Calculated properties

formula  case  functional  remark  result
gas-phase reaction VMe4 → VMe3 + Me  -  CCSD(T)//PBE0-D3(BJ)  a large T1 diagnostic  bond dissociation enthalpy at 298 K 233.6 kJ mol⁻¹
gas-phase reaction AlCl2(OSiH3) → AlCl2 + OSiH3  -  r2SCAN-D4//PBE0-D3(BJ)  not checked against measurements  bond dissociation enthalpy at 298 K 523.1 kJ mol⁻¹
the gas-phase reaction SiF(OH)3 → SiF(OH)2 + OH  -  CCSD(T)//PBE0-D3(BJ)  not checked against measurements  bond dissociation enthalpy at 298 K 578.0 kJ mol⁻¹
the gas-phase reaction AlMe2Cl(PMe3) → AlMe2Cl + PMe3  -  r2SCAN-D4//PBE0-D3(BJ)  this method missed its lab check  bond dissociation enthalpy at 298 K 110.2 kJ mol⁻¹
gas-phase reaction Ge(iBu)Cl3 → GeCl3 + iBu  -  ωB97M(2)//PBE0-D3(BJ)  -  bond dissociation enthalpy at 298 K 333.5 kJ mol⁻¹
gas-phase reaction GaMe2(Me-amd) → GaMe(Me-amd) + Me  Me-amd: N,N'-dimethylacetamidinato  ωB97M(2)//PBE0-D3(BJ)  not checked against measurements  bond dissociation enthalpy at 298 K 328.9 kJ mol⁻¹
the gas-phase reaction ScCl3(NH2Me) → ScCl3 + MeNH2  -  ωB97M-V//PBE0-D3(BJ)  not checked against measurements  bond dissociation enthalpy at 298 K 166.2 kJ mol⁻¹; ΔGr at 298 K and 1 bar 122 kJ mol⁻¹; ΔGr at 500 K and 1 bar 90 kJ mol⁻¹; ΔGr at 700 K and 1 bar 58 kJ mol⁻¹
gas-phase reaction SiMe3(SiMe3) → SiMe3 + SiMe3  -  PBE0-D3(BJ)  -  bond dissociation enthalpy at 298 K 318.0 kJ mol⁻¹; reaction entropy at 298 K and 1 bar 187 J/(mol K)
gas-phase reaction AlH2Br → AlHBr + H  -  r2SCAN-D4//PBE0-D3(BJ)  not checked against measurements  bond dissociation enthalpy at 298 K 330.9 kJ mol⁻¹
gas-phase reaction MoBr3 → MoBr2 + Br  -  r2SCAN-D4//PBE0-D3(BJ)  -  bond dissociation enthalpy at 298 K 331.1 kJ mol⁻¹
the gas-phase reaction IrCp(CO)(NCMe) → IrCp(CO) + MeCN  NCMe: acetonitrile  CCSD(T)//PBE0-D3(BJ)  not checked against measurements; a ground state's spin is unsure  bond dissociation enthalpy at 298 K 161.1 kJ mol⁻¹
gas-phase reaction Hf(OMe)4(AsH3) → Hf(OMe)4 + AsH3  -  CCSD(T)//PBE0-D3(BJ)  not checked against measurements  bond dissociation enthalpy at 298 K 10.5 kJ mol⁻¹
gas-phase reaction ScCp2Br → ScCp2 + Br  -  ωB97M(2)//PBE0-D3(BJ)  not checked against measurements  bond dissociation enthalpy at 298 K 435.9 kJ mol⁻¹
the gas-phase reaction BH3(NMe3) → BH3 + NMe3  -  ωB97M-V//PBE0-D3(BJ)  this method missed its lab check  bond dissociation enthalpy at 298 K 154.5 kJ mol⁻¹; ΔGr at 298 K and 1 bar 107 kJ mol⁻¹; ΔGr at 500 K and 1 bar 74 kJ mol⁻¹; ΔGr at 700 K and 1 bar 42 kJ mol⁻¹
the gas-phase reaction CH2I2 → CHI2 + H  -  PBE0-D3(BJ)  -  bond dissociation enthalpy at 298 K 387.3 kJ mol⁻¹; reaction entropy at 298 K and 1 bar 124 J/(mol K)
gas-phase reaction TiCl4(SMe2) → TiCl4 + Me2S  -  r2SCAN-D4//PBE0-D3(BJ)  not checked against measurements  bond dissociation enthalpy at 298 K 50.1 kJ mol⁻¹
gas-phase reaction Ni(CO)3(PMe3) → Ni(CO)2(PMe3) + CO  -  ωB97M-V//PBE0-D3(BJ)  this method missed its lab check; unsure, as CCSD(T) disagrees  bond dissociation enthalpy at 298 K 109.4 kJ mol⁻¹; ΔGr at 298 K and 1 bar 59 kJ mol⁻¹; ΔGr at 500 K and 1 bar 23 kJ mol⁻¹; ΔGr at 700 K and 1 bar -12 kJ mol⁻¹
gas-phase reaction GaCl(NMe2)2 → Ga(NMe2)2 + Cl  -  CCSD(T)//PBE0-D3(BJ)  not checked against measurements  bond dissociation enthalpy at 298 K 442.1 kJ mol⁻¹
the gas-phase reaction ScCl3(C2H4) → ScCl3 + C2H4  -  CCSD(T)//PBE0-D3(BJ)  not checked against measurements  bond dissociation enthalpy at 298 K 84.0 kJ mol⁻¹
gas-phase reaction RhCp(C2H4)(CO) → RhCp(CO) + C2H4  -  CCSD(T)//PBE0-D3(BJ)  not checked against measurements; a ground state's spin is unsure  bond dissociation enthalpy at 298 K 206.5 kJ mol⁻¹
gas-phase reaction Sb(SiMe3)Cl2 → SbCl2 + SiMe3  -  CCSD(T)//PBE0-D3(BJ)  -  bond dissociation enthalpy at 298 K 248.9 kJ mol⁻¹
gas-phase reaction Zn(NMe2)(OH) → Zn(OH) + NMe2  -  r2SCAN-D4//PBE0-D3(BJ)  not checked against measurements  bond dissociation enthalpy at 298 K 259.0 kJ mol⁻¹
gas-phase reaction Sc(iPr-fmd)3 → Sc(iPr-fmd)2 + iPr-fmd  iPr-fmd: N,N'-diisopropylformamidinato  ωB97M-V//PBE0-D3(BJ)  not checked against measurements  bond dissociation enthalpy at 298 K 480.9 kJ mol⁻¹; ΔGr at 298 K and 1 bar 403 kJ mol⁻¹; ΔGr at 500 K and 1 bar 349 kJ mol⁻¹; ΔGr at 700 K and 1 bar 296 kJ mol⁻¹
gas-phase reaction SnMe3Et → SnMe2Et + Me  -  ωB97M-V//PBE0-D3(BJ)  -  bond dissociation enthalpy at 298 K 293.3 kJ mol⁻¹; ΔGr at 298 K and 1 bar 247 kJ mol⁻¹; ΔGr at 500 K and 1 bar 214 kJ mol⁻¹; ΔGr at 700 K and 1 bar 181 kJ mol⁻¹
gas-phase reaction AuMe(PH3) → AuMe + PH3  -  ωB97M(2)//PBE0-D3(BJ)  this method missed its lab check  bond dissociation enthalpy at 298 K 149.0 kJ mol⁻¹
gas-phase reaction InMe2(Me-amd) → InMe(Me-amd) + Me  Me-amd: N,N'-dimethylacetamidinato  ωB97M-V//PBE0-D3(BJ)  not checked against measurements  bond dissociation enthalpy at 298 K 277.5 kJ mol⁻¹; ΔGr at 298 K and 1 bar 230 kJ mol⁻¹; ΔGr at 500 K and 1 bar 196 kJ mol⁻¹; ΔGr at 700 K and 1 bar 162 kJ mol⁻¹
gas-phase reaction BH2(SMe) → BH2 + SMe  -  PBE0-D3(BJ)  not checked against measurements  bond dissociation enthalpy at 298 K 462.3 kJ mol⁻¹; reaction entropy at 298 K and 1 bar 153 J/(mol K)
gas-phase reaction Hf(MeCp)2Me(OMe) → Hf(MeCp)2(OMe) + Me  -  r2SCAN-D4//PBE0-D3(BJ)  not checked against measurements  bond dissociation enthalpy at 298 K 252.0 kJ mol⁻¹
gas-phase reaction SiH3(NEtMe) → SiH2(NEtMe) + H  -  r2SCAN-D4//PBE0-D3(BJ)  -  bond dissociation enthalpy at 298 K 351.0 kJ mol⁻¹
gas-phase reaction BH2 → BH + H  -  ωB97M(2)//PBE0-D3(BJ)  not checked against measurements  bond dissociation enthalpy at 298 K 349.2 kJ mol⁻¹
gas-phase reaction ZnCl(SMe) → ZnCl + SMe  -  CCSD(T)//PBE0-D3(BJ)  not checked against measurements  bond dissociation enthalpy at 298 K 327.0 kJ mol⁻¹
gas-phase reaction AlMe2I → AlMeI + Me  -  ωB97M(2)//PBE0-D3(BJ)  not checked against measurements  bond dissociation enthalpy at 298 K 345.8 kJ mol⁻¹